[r2SCAN] SnSi2Ge3 (I-4m2, no. 119) (remark: doubtful): me* = 0.22 m₀
[r2SCAN] anti-Ruddlesden-Popper Sr4Sb2O (I4/mmm): me* = 0.24 m₀
[r2SCAN] Mg3BeSe4 (P-43m, no. 215): me* = 0.22 m₀
[PBEsol] ZnGa2O4 (Imma, no. 74): me* = 0.22 m₀
[MVS] Zn2Hg2SeTe3 (P3m1, no. 156): me* = 0.14 m₀
[HSE06] Be2Si2P3Sb (C2, no. 5): me* = 0.28 m₀
[HSE06] CdBi2HfO6 (R3, no. 146): me* = 0.77 m₀
[mBJ] Ag2CdSiSe2Te2 (C2, no. 5): me* = 0.17 m₀